Relaxed structures from a DFT study of these cases:
- an O vacancy with added N near the interface of monoclinic HfO2(001) on amorphous SiO2
- an O vacancy near the interface of monoclinic HfO2(001) on amorphous SiO2

They can include metastable forms and reference structures, such as a clean host or a free molecule. Learned potentials proposed many of the starting structures, and made any amorphous part.

A periodic cell (Hf50NO177Si39, charge -4, net moment 1 μB), relaxed in r2SCAN:
267
Lattice="11.4649 0 0 0.1224 11.5557 0 0 0 26.6217" pbc="T T T"
O 10.406 1.868 0.066
O 2.819 8.662 0.086
O 7.898 8.822 0.103
O 3.415 11.356 0.065
O 1.125 6.729 0.187
O 6.165 4.187 0.291
O 2.757 2.353 0.504
O 9.617 5.29 0.486
O 0.529 9.325 0.503
O 7.414 0.235 0.629
O 5.352 7.051 0.791
Hf 5.627 11.412 0.753
Hf 3.424 6.788 1.021
Hf 9.955 9.005 1.002
Hf 0.686 2.322 1.23
Hf 7.765 4.483 1.252
Hf 9.092 0.783 1.41
Hf 4.729 3.213 1.414
Hf 2.362 10.146 1.545
Hf 0.1 5.493 1.612
O 1.136 0.349 1.742
O 3.633 4.896 1.746
Hf 6.763 7.971 1.702
O 8.275 2.668 1.802
O 10.557 7.316 1.949
O 5.84 9.736 1.893
O 5.479 1.439 2.349
O 10.091 10.679 2.381
O 7.742 6.162 2.452
O 3.299 8.394 2.539
O 1.043 3.763 2.604
O 10.753 1.725 2.75
O 1.753 6.321 2.747
O 8.578 8.678 2.72
O 3.852 11.018 2.722
O 6.299 4.021 2.819
O 1.2 9.769 3.218
O 8.125 0.56 3.29
O 3.623 2.891 3.273
O 10.39 5.17 3.33
O 5.877 7.579 3.511
Hf 0.208 0.021 3.642
Hf 7.146 2.305 3.705
Hf 2.618 4.656 3.716
Hf 9.506 6.997 3.723
Hf 4.774 9.363 3.766
Hf 3.976 1.068 4.042
Hf 10.866 3.347 4.145
Hf 1.843 8.001 4.147
Hf 8.651 10.3 4.107
Hf 6.327 5.693 4.19
O 1.941 0.807 4.39
O 8.858 3.054 4.49
O 4.347 5.389 4.48
O 11.233 7.647 4.508
O 6.645 10.041 4.46
O 5.879 1.331 5.037
O 10.551 10.561 5.039
O 1.321 3.629 5.12
O 8.245 5.93 5.115
O 3.769 8.142 5.214
O 11.156 1.473 5.339
O 6.612 3.782 5.378
O 2.058 6.066 5.382
O 8.942 8.398 5.369
O 4.397 10.781 5.352
O 3.605 2.026 5.926
O 8.288 11.303 5.931
O 10.506 4.339 5.985
O 1.38 8.914 5.961
O 5.983 6.553 6.07
Hf 1.601 1.737 6.287
Hf 10.86 8.619 6.328
Hf 6.285 10.951 6.304
Hf 8.48 4.052 6.372
Hf 3.929 6.356 6.38
Hf 9.911 0.421 6.715
Hf 5.345 2.753 6.736
Hf 3.133 9.647 6.7
Hf 0.782 5.052 6.774
Hf 7.708 7.335 6.798
O 2.136 11.432 7.019
O 8.973 2.222 7.123
O 4.358 4.506 7.126
O 6.742 9.129 7.112
O 11.298 6.832 7.186
O 10.897 10.272 7.637
O 6.223 1.036 7.665
O 1.668 3.338 7.715
O 8.603 5.656 7.772
O 4.021 7.946 7.786
O 4.793 10.509 7.935
O 0.118 1.282 7.952
O 7.025 3.611 7.973
O 2.444 5.923 8.012
O 9.367 8.197 8.029
O 8.845 0.079 8.532
O 2.025 9.295 8.499
O 4.295 2.424 8.558
O 11.214 4.717 8.635
O 6.661 7.049 8.64
Hf 7.91 1.883 8.935
Hf 5.672 8.797 8.944
Hf 1.108 11.089 8.863
Hf 3.325 4.209 8.966
Hf 10.237 6.497 9.063
Hf 4.739 0.59 9.288
Hf 0.19 2.89 9.376
Hf 2.504 7.542 9.44
Hf 9.391 9.824 9.352
Hf 7.124 5.267 9.531
O 2.73 0.223 9.665
O 9.666 2.491 9.805
O 5.066 4.922 9.815
O 7.416 9.496 9.757
O 0.527 7.139 9.896
O 6.614 0.779 10.245
O 11.269 10.115 10.201
O 2.072 3.129 10.307
O 9.069 5.361 10.396
O 4.401 7.746 10.397
O 0.481 0.971 10.548
O 7.256 3.369 10.487
O 5.161 10.211 10.528
O 2.768 5.586 10.596
O 9.698 7.92 10.732
O 4.366 1.563 11.094
O 2.101 8.851 11.108
O 8.994 10.956 11.14
O 11.293 3.8 11.282
Hf 2.362 1.183 11.506
N 6.743 6.146 11.486
Hf 9.179 3.547 11.566
Hf 4.785 5.892 11.6
Hf 7.091 10.429 11.621
Hf 0.115 8.237 11.698
Hf 6.239 2.168 11.787
Hf 10.769 11.531 11.826
Hf 3.853 9.438 11.885
Hf 1.579 4.554 12.011
Hf 8.406 6.995 12.345
O 3.043 11.124 12.383
O 5.049 3.819 12.482
O 1.475 6.87 12.55
O 7.637 8.798 12.462
O 11.05 9.841 12.726
O 2.57 2.849 12.848
O 9.692 1.602 12.887
O 7.246 0.596 12.953
O 9.379 4.898 13.085
O 3.99 7.755 13.061
O 5.475 10.453 13.107
O 0.719 0.649 13.163
O 7.604 3.049 13.155
O 10.527 7.057 13.203
O 3.303 5.379 13.276
Si 4.041 3.055 13.504
O 4.803 1.551 13.64
Si 2.722 6.861 13.569
Si 8.275 1.666 13.67
O 0.522 4.765 13.675
Si 10.613 5.549 13.904
Si 5.05 0.006 14.234
O 1.606 9.788 14.284
O 8.086 6.873 14.385
Si 0.834 11.255 14.446
O 3.912 3.489 15.027
O 2.267 7.346 15.075
O 3.948 10.982 15.099
O 10.796 11.011 15.074
O 8.218 1.626 15.318
O 6.123 0.197 15.436
O 10.428 5.359 15.536
Si 1.597 8.745 15.529
O 8.941 9.11 15.577
O 1.522 0.363 15.724
Si 8.234 7.638 15.751
O 11.512 8.62 15.97
Si 10.345 9.759 15.996
Si 6.892 1.349 16.236
Si 2.9 11.061 16.294
O 6.776 7.834 16.425
O 5.997 2.705 16.463
Si 4.601 3.542 16.456
O 2.437 9.54 16.694
O 4.766 5.118 16.784
Si 10.265 5.845 17.05
O 9.044 6.897 16.994
O 3.508 2.926 17.479
O 10.226 10.321 17.504
O 3.398 0.26 17.584
O 0.16 6.559 17.582
O 7.201 0.766 17.727
O 4.57 7.682 17.657
Si 6.081 8.297 17.777
Si 4.201 6.119 17.92
O 6.294 9.887 17.887
O 2.623 5.963 18.144
O 10.022 4.685 18.22
Si 3.065 1.651 18.343
O 1.488 1.683 18.683
Si 7.02 11.067 18.723
Si 1.206 6.367 18.78
Si 10.054 10.572 19.067
O 6.65 7.686 19.186
O 4.975 5.643 19.259
O 8.456 10.659 19.386
O 10.717 0.371 19.465
O 1.356 7.724 19.632
O 3.961 1.718 19.673
Si 10.704 4.387 19.687
O 0.648 5.193 19.746
Si 0.376 1.462 19.842
O 10.756 9.374 19.912
O 5.942 11.373 19.892
O 11.02 2.837 19.978
Si 6.137 6.424 20.054
O 7.379 5.441 20.307
O 1.82 10.144 20.449
Si 0.739 8.924 20.498
Si 4.813 0.799 20.683
O 9.782 4.853 20.936
O 1.179 1.015 21.198
O 5.83 1.755 21.48
O 5.465 6.836 21.476
O 3.673 0.01 21.563
Si 8.314 5.031 21.563
Si 2.189 11.25 21.597
O 5.194 4.221 21.977
O 0.556 8.487 22.045
O 7.722 3.621 22.165
Si 6.214 3.027 22.387
Si 5.023 5.726 22.579
O 8.28 6.243 22.654
O 1.699 10.614 23.017
O 3.541 5.906 23.112
Si 0.716 9.341 23.421
O 6.021 5.832 23.838
O 6.019 2.469 23.891
O 10.732 9.836 23.898
Si 7.393 6.646 23.987
O 7.069 8.198 24.24
O 10.101 0.709 24.307
O 1.692 4.692 24.253
O 11.208 3.001 24.383
O 8.246 10.415 24.488
O 3.484 1.474 24.595
Si 3.184 5.211 24.562
O 1.294 8.416 24.595
O 10.709 5.52 24.724
Si 9.773 10.776 24.801
Si 4.77 2.454 24.918
O 4.139 3.93 24.856
Si 0.338 4.375 25.023
Si 11.049 1.636 25.203
O 8.161 6.048 25.265
Si 7.231 9.436 25.321
O 1.085 1.087 25.637
O 3.395 6.224 25.729
O 5.9 10.222 25.719
Si 9.699 6.235 25.77
Si 2.708 1.141 26.001
O 10.123 7.756 25.953
Si 1.321 8.217 26.212
O 5.202 1.864 26.369
O 9.945 10.764 26.404
O 0.605 4.108 26.602

A periodic cell (Hf50NO177Si39, charge -3), relaxed in r2SCAN:
267
Lattice="11.4649 0 0 0.1224 11.5557 0 0 0 26.6217" pbc="T T T"
O 10.543 1.792 0.111
O 0.498 4.132 0.102
O 2.859 8.651 0.089
O 7.914 8.823 0.095
O 3.462 11.313 0.101
O 1.175 6.737 0.188
O 6.072 4.196 0.288
O 2.704 2.272 0.44
O 9.579 5.299 0.549
O 0.556 9.308 0.513
O 7.413 0.266 0.554
Hf 5.666 11.416 0.71
O 5.393 7.022 0.807
Hf 3.468 6.779 1.002
Hf 9.97 9.017 0.985
Hf 7.688 4.483 1.236
Hf 9.129 0.772 1.366
Hf 0.787 2.234 1.418
Hf 4.682 3.178 1.388
Hf 0.087 5.584 1.591
Hf 2.402 10.102 1.572
O 1.164 0.276 1.744
O 8.184 2.666 1.746
O 3.579 4.878 1.744
Hf 6.799 7.977 1.686
O 5.876 9.739 1.899
O 10.614 7.375 1.996
O 5.434 1.443 2.345
O 10.103 10.657 2.373
O 7.717 6.154 2.469
O 0.9 3.929 2.581
O 3.32 8.373 2.562
O 10.481 1.749 2.659
O 8.59 8.655 2.721
O 6.248 4.016 2.821
O 1.724 6.345 2.77
O 3.869 10.973 2.78
O 8.067 0.515 3.236
O 3.477 2.834 3.217
O 10.311 5.134 3.25
O 1.263 9.759 3.276
O 5.889 7.588 3.51
Hf 0.241 0.158 3.603
Hf 7.162 2.283 3.66
Hf 2.593 4.641 3.697
Hf 9.499 6.958 3.711
Hf 4.853 9.365 3.756
Hf 3.972 1.057 4.051
Hf 10.922 3.26 4.102
Hf 1.772 7.981 4.108
Hf 8.694 10.31 4.076
Hf 6.319 5.682 4.172
O 2.026 0.655 4.534
O 8.844 3.011 4.502
O 4.322 5.395 4.469
O 11.233 7.581 4.548
O 6.674 10.016 4.472
O 5.88 1.327 5.033
O 10.55 10.583 5.044
O 1.376 3.614 5.133
O 8.221 5.932 5.118
O 3.651 8.256 5.153
O 11.177 1.485 5.355
O 6.604 3.808 5.388
O 2.056 6.082 5.391
O 8.958 8.389 5.375
O 4.411 10.716 5.372
O 3.631 2.059 5.929
O 10.525 4.354 5.945
O 1.374 8.982 5.932
O 8.289 11.34 5.902
O 5.953 6.612 6.042
Hf 1.631 1.726 6.286
Hf 8.511 4.048 6.327
Hf 10.859 8.633 6.324
Hf 6.31 10.963 6.293
Hf 3.925 6.36 6.358
Hf 9.929 0.405 6.685
Hf 5.358 2.764 6.722
Hf 3.12 9.656 6.742
Hf 0.778 5.042 6.753
Hf 7.708 7.338 6.777
O 9.014 2.238 7.143
O 4.375 4.539 7.138
O 6.753 9.142 7.124
O 2.192 11.452 7.11
O 11.317 6.849 7.205
O 10.909 10.279 7.647
O 6.23 1.048 7.664
O 1.675 3.348 7.729
O 8.601 5.67 7.752
O 4.018 7.96 7.757
O 0.125 1.279 7.962
O 7.044 3.615 7.992
O 2.454 5.93 8.016
O 9.366 8.203 8.032
O 4.803 10.516 7.953
O 8.817 0.06 8.498
O 2.016 9.286 8.512
O 4.295 2.427 8.558
O 11.189 4.698 8.617
O 6.653 7.032 8.64
Hf 7.934 1.883 8.888
Hf 5.678 8.802 8.941
Hf 1.108 11.099 8.884
Hf 3.318 4.209 8.959
Hf 10.247 6.503 9.037
Hf 4.726 0.596 9.283
Hf 9.381 9.833 9.341
Hf 0.183 2.884 9.366
Hf 2.499 7.535 9.442
Hf 7.108 5.258 9.502
O 2.736 0.212 9.712
O 7.41 9.488 9.771
O 9.669 2.399 9.893
O 5.092 4.862 9.852
O 0.529 7.12 9.91
O 11.249 10.111 10.205
O 6.605 0.831 10.25
O 2.048 3.14 10.313
O 9.06 5.304 10.336
O 4.405 7.741 10.385
O 7.359 3.268 10.529
O 5.159 10.223 10.529
O 0.487 0.969 10.554
O 2.795 5.586 10.592
O 9.689 7.887 10.743
O 4.342 1.597 11.098
O 2.095 8.867 11.108
O 8.972 10.982 11.123
O 11.287 3.852 11.271
Hf 2.337 1.192 11.533
N 6.769 6.141 11.487
Hf 9.237 3.653 11.568
Hf 4.8 5.913 11.601
Hf 7.073 10.455 11.612
Hf 0.105 8.248 11.701
Hf 6.159 2.201 11.78
Hf 10.752 11.539 11.815
Hf 3.839 9.463 11.885
Hf 1.59 4.587 12.012
Hf 8.389 7.052 12.39
O 3.045 11.146 12.415
O 5.026 3.822 12.506
O 1.482 6.876 12.534
O 7.622 8.841 12.487
O 11.018 9.851 12.718
O 9.662 1.629 12.831
O 7.211 0.673 12.892
O 2.546 2.875 12.857
O 3.993 7.774 13.048
O 7.634 3.079 13.054
O 9.404 4.943 13.091
O 5.471 10.488 13.099
O 0.697 0.659 13.157
O 10.532 7.096 13.227
O 3.311 5.4 13.271
Si 4.005 3.078 13.538
Si 8.262 1.707 13.642
Si 2.724 6.883 13.566
O 4.767 1.571 13.651
O 0.526 4.794 13.671
Si 10.633 5.595 13.934
Si 5.024 0.018 14.241
O 1.588 9.799 14.274
O 8.085 6.896 14.408
Si 0.822 11.267 14.447
O 3.88 3.517 15.051
O 2.262 7.366 15.063
O 3.944 10.975 15.115
O 10.783 11.023 15.069
O 8.195 1.676 15.278
O 6.131 0.219 15.404
O 10.434 5.379 15.55
Si 1.582 8.76 15.526
O 8.926 9.13 15.599
O 1.522 0.381 15.71
Si 8.229 7.654 15.786
O 11.495 8.624 15.954
Si 10.338 9.774 16.005
Si 6.884 1.37 16.222
Si 2.887 11.076 16.306
O 5.983 2.72 16.446
Si 4.59 3.564 16.476
O 6.77 7.827 16.453
O 2.41 9.557 16.694
O 4.769 5.137 16.792
O 9.053 6.91 17.01
Si 10.272 5.857 17.073
O 3.507 2.942 17.499
O 10.25 10.339 17.508
O 3.387 0.279 17.586
O 0.172 6.569 17.587
O 7.21 0.776 17.698
O 4.561 7.699 17.669
Si 6.071 8.313 17.798
Si 4.203 6.133 17.936
O 6.295 9.904 17.872
O 10.025 4.696 18.233
O 2.627 5.964 18.154
Si 3.058 1.666 18.361
O 1.481 1.698 18.69
Si 7.025 11.082 18.708
Si 1.212 6.372 18.793
Si 10.062 10.581 19.074
O 6.631 7.718 19.215
O 4.987 5.655 19.265
O 8.46 10.671 19.368
O 10.72 0.378 19.479
O 1.362 7.731 19.634
O 3.96 1.727 19.684
Si 10.704 4.395 19.705
O 0.648 5.2 19.756
Si 0.377 1.472 19.859
O 10.752 9.375 19.913
O 5.949 11.396 19.87
O 11.017 2.844 19.995
Si 6.132 6.444 20.079
O 7.383 5.476 20.335
O 1.812 10.154 20.438
Si 0.738 8.928 20.499
Si 4.816 0.799 20.684
O 9.781 4.864 20.95
O 1.191 1.021 21.204
O 5.83 1.742 21.496
O 5.439 6.837 21.496
Si 8.313 5.029 21.584
Si 2.196 11.249 21.592
O 3.803 11.551 21.55
O 5.193 4.214 21.966
O 0.561 8.485 22.045
O 7.72 3.61 22.159
Si 6.213 3.023 22.389
Si 4.997 5.708 22.581
O 8.276 6.209 22.709
O 1.716 10.604 23.007
O 3.508 5.856 23.11
Si 0.727 9.345 23.417
O 6.014 2.487 23.901
O 5.985 5.814 23.851
O 10.74 9.834 23.892
Si 7.362 6.614 24.017
O 7.07 8.174 24.246
O 10.101 0.72 24.339
O 1.641 4.797 24.386
O 11.37 2.92 24.459
O 8.25 10.401 24.47
O 3.518 1.389 24.577
Si 3.174 5.206 24.583
O 1.31 8.422 24.596
O 10.607 5.398 24.759
Si 9.776 10.779 24.783
Si 4.752 2.425 24.908
O 4.064 3.876 24.858
Si 0.311 4.339 25.123
Si 11.155 1.54 25.242
O 8.094 6.024 25.329
Si 7.24 9.424 25.305
O 1.133 0.801 25.506
O 3.482 6.229 25.726
O 5.9 10.191 25.706
Si 9.648 6.188 25.794
Si 2.698 1.031 25.954
O 10.124 7.694 25.98
Si 1.359 8.226 26.206
O 5.193 1.854 26.367
O 9.95 10.737 26.389

A periodic cell (Hf50NO177Si39, charge -2, net moment 1 μB), relaxed in r2SCAN:
267
Lattice="11.4649 0 0 0.1224 11.5557 0 0 0 26.6217" pbc="T T T"
O 10.534 1.802 0.115
O 0.519 4.122 0.091
O 2.866 8.643 0.087
O 7.922 8.826 0.1
O 3.468 11.306 0.098
O 1.174 6.732 0.195
O 6.106 4.181 0.288
O 2.74 2.27 0.443
O 9.606 5.296 0.545
O 0.567 9.304 0.512
O 7.444 0.262 0.594
Hf 5.684 11.414 0.699
O 5.409 7.015 0.796
Hf 3.488 6.774 0.987
Hf 9.978 9.016 0.98
Hf 7.716 4.49 1.237
Hf 0.811 2.238 1.323
Hf 9.141 0.789 1.392
Hf 4.704 3.182 1.382
Hf 0.102 5.582 1.593
Hf 2.404 10.097 1.561
O 3.582 4.874 1.738
Hf 6.802 7.983 1.682
O 1.17 0.276 1.759
O 8.249 2.683 1.777
O 5.861 9.738 1.891
O 10.615 7.365 1.998
O 5.452 1.444 2.351
O 10.115 10.672 2.383
O 7.725 6.16 2.463
O 0.884 3.863 2.581
O 3.303 8.365 2.565
O 10.628 1.743 2.713
O 8.595 8.665 2.719
O 6.262 4.017 2.815
O 1.708 6.312 2.784
O 3.857 10.969 2.786
O 3.494 2.836 3.211
O 10.306 5.129 3.248
O 8.105 0.544 3.263
O 1.245 9.74 3.272
O 5.889 7.59 3.505
Hf 0.232 0.07 3.624
Hf 7.151 2.293 3.676
Hf 2.598 4.627 3.696
Hf 9.488 6.973 3.715
Hf 4.843 9.362 3.755
Hf 3.974 1.057 4.042
Hf 10.87 3.324 4.143
Hf 1.77 7.955 4.12
Hf 8.68 10.311 4.085
Hf 6.314 5.687 4.172
O 1.98 0.721 4.468
O 8.842 3.035 4.507
O 4.316 5.393 4.461
O 6.662 10.03 4.46
O 11.227 7.567 4.552
O 5.875 1.326 5.032
O 10.554 10.575 5.034
O 1.331 3.623 5.113
O 8.216 5.935 5.115
O 3.647 8.254 5.153
O 11.173 1.482 5.335
O 6.597 3.801 5.384
O 2.056 6.077 5.395
O 8.954 8.395 5.37
O 4.392 10.723 5.362
O 3.612 2.057 5.911
O 1.367 8.976 5.924
O 8.287 11.32 5.911
O 10.503 4.371 5.955
O 5.949 6.603 6.039
Hf 1.614 1.73 6.292
Hf 10.853 8.624 6.335
Hf 6.295 10.962 6.298
Hf 8.48 4.061 6.356
Hf 3.923 6.356 6.367
Hf 9.917 0.416 6.697
Hf 5.341 2.761 6.727
Hf 3.113 9.65 6.746
Hf 0.775 5.051 6.773
Hf 7.699 7.341 6.784
O 9 2.242 7.136
O 4.365 4.535 7.133
O 6.736 9.139 7.111
O 2.165 11.446 7.072
O 11.317 6.852 7.213
O 10.894 10.28 7.635
O 6.218 1.043 7.658
O 1.664 3.346 7.715
O 8.593 5.671 7.755
O 4.009 7.954 7.756
O 4.789 10.514 7.944
O 0.113 1.282 7.953
O 7.029 3.612 7.988
O 2.444 5.924 8.017
O 9.358 8.202 8.026
O 8.816 0.069 8.499
O 4.283 2.425 8.548
O 2.007 9.289 8.506
O 11.184 4.702 8.618
O 6.648 7.035 8.638
Hf 7.922 1.885 8.898
Hf 5.667 8.802 8.946
Hf 1.097 11.101 8.881
Hf 3.313 4.21 8.97
Hf 10.234 6.506 9.053
Hf 4.715 0.594 9.286
Hf 9.373 9.832 9.347
Hf 0.17 2.886 9.373
Hf 7.093 5.266 9.527
Hf 2.49 7.536 9.453
O 2.721 0.225 9.689
O 7.398 9.497 9.759
O 9.657 2.406 9.885
O 5.08 4.862 9.854
O 0.521 7.114 9.913
O 6.597 0.836 10.247
O 11.246 10.118 10.196
O 2.039 3.146 10.305
O 9.055 5.307 10.342
O 4.402 7.745 10.382
O 0.476 0.973 10.547
O 7.35 3.272 10.53
O 5.147 10.227 10.523
O 2.791 5.592 10.597
O 9.682 7.896 10.733
O 4.33 1.6 11.088
O 2.091 8.858 11.105
O 8.965 10.979 11.12
O 11.278 3.845 11.271
Hf 2.325 1.196 11.531
N 6.756 6.139 11.488
Hf 9.228 3.648 11.579
Hf 4.784 5.912 11.617
Hf 7.065 10.459 11.612
Hf 0.099 8.242 11.707
Hf 6.147 2.201 11.786
Hf 10.747 11.539 11.817
Hf 3.839 9.457 11.888
Hf 1.579 4.589 12.021
Hf 8.38 7.052 12.399
O 3.031 11.14 12.388
O 5.014 3.826 12.504
O 1.476 6.873 12.541
O 7.606 8.839 12.474
O 11.007 9.845 12.709
O 9.651 1.634 12.821
O 7.205 0.671 12.887
O 2.538 2.874 12.853
O 3.993 7.751 13.034
O 7.622 3.075 13.054
O 9.39 4.938 13.097
O 5.458 10.492 13.093
O 0.692 0.658 13.151
O 10.52 7.087 13.213
O 3.296 5.39 13.28
Si 3.995 3.081 13.542
O 4.764 1.574 13.638
Si 8.255 1.704 13.644
Si 2.718 6.878 13.574
O 0.511 4.789 13.669
Si 10.62 5.591 13.938
Si 5.02 0.023 14.241
O 1.584 9.806 14.269
O 8.085 6.905 14.407
Si 0.819 11.274 14.451
O 3.873 3.51 15.057
O 2.264 7.375 15.064
O 3.931 10.989 15.103
O 10.777 11.025 15.058
O 8.193 1.671 15.275
O 6.128 0.221 15.4
Si 1.58 8.769 15.526
O 10.428 5.384 15.551
O 8.924 9.135 15.6
O 1.515 0.389 15.712
Si 8.229 7.66 15.791
O 11.492 8.63 15.947
Si 10.336 9.781 16.004
Si 6.882 1.369 16.225
Si 2.884 11.086 16.306
O 5.983 2.72 16.441
O 6.767 7.826 16.449
Si 4.591 3.565 16.481
O 2.41 9.566 16.691
O 4.775 5.139 16.789
O 9.053 6.914 17.012
Si 10.272 5.862 17.078
O 3.511 2.948 17.508
O 10.258 10.352 17.505
O 3.393 0.287 17.581
O 0.173 6.574 17.586
O 7.208 0.775 17.699
O 4.561 7.702 17.67
Si 6.071 8.315 17.797
Si 4.206 6.135 17.935
O 6.3 9.905 17.866
O 2.63 5.964 18.144
O 10.029 4.698 18.234
Si 3.064 1.669 18.367
O 1.488 1.695 18.699
Si 7.029 11.078 18.708
Si 1.218 6.372 18.789
Si 10.067 10.584 19.073
O 6.636 7.72 19.213
O 4.989 5.658 19.267
O 8.464 10.669 19.365
O 10.724 0.378 19.488
O 1.371 7.731 19.634
O 3.969 1.724 19.689
Si 10.714 4.395 19.704
O 0.657 5.199 19.752
Si 0.381 1.472 19.865
O 10.76 9.374 19.907
O 5.952 11.385 19.872
O 11.023 2.845 20
Si 6.139 6.445 20.075
O 7.39 5.477 20.335
O 1.819 10.152 20.445
Si 0.744 8.928 20.494
Si 4.823 0.792 20.685
O 9.793 4.87 20.951
O 1.194 1.02 21.215
O 5.842 1.732 21.498
O 5.454 6.834 21.499
Si 8.325 5.028 21.577
Si 2.202 11.25 21.595
O 3.81 11.551 21.559
O 5.207 4.205 21.971
O 0.564 8.486 22.043
O 7.736 3.607 22.155
Si 6.231 3.015 22.381
Si 5.014 5.702 22.577
O 8.287 6.202 22.713
O 1.725 10.604 23.018
O 3.524 5.843 23.11
Si 0.74 9.339 23.413
O 6.037 2.484 23.899
O 5.992 5.809 23.858
O 10.761 9.827 23.915
Si 7.372 6.604 24.015
O 10.108 0.713 24.341
O 7.079 8.165 24.254
O 1.664 4.763 24.377
O 11.34 2.933 24.454
O 8.267 10.395 24.476
O 3.537 1.387 24.573
Si 3.192 5.191 24.576
O 1.32 8.408 24.593
O 10.638 5.424 24.761
Si 9.791 10.771 24.791
Si 4.778 2.42 24.903
O 4.086 3.87 24.885
Si 0.322 4.344 25.107
Si 11.142 1.553 25.235
O 8.109 6.021 25.333
Si 7.255 9.417 25.3
O 1.136 0.855 25.55
O 3.476 6.221 25.723
O 5.925 10.202 25.707
Si 9.662 6.194 25.791
Si 2.726 1.031 25.948
O 10.13 7.702 25.988
Si 1.365 8.218 26.199
O 5.213 1.841 26.365
O 9.961 10.744 26.402
